1. Cu<sub>2</sub>LaSb<sub>4</sub>Y (P4mm): r2SCAN+rVV10 mean density of states in a window of roughly ±0.2 eV centred on E<sub>F</sub> 0.282 states/eV per atom
2. Al<sub>7</sub>As<sub>6</sub>P (Imm2), +0.5% biaxial strain in the (001) plane: GFN1-xTB (tight binding) V/N 22 A^3/atom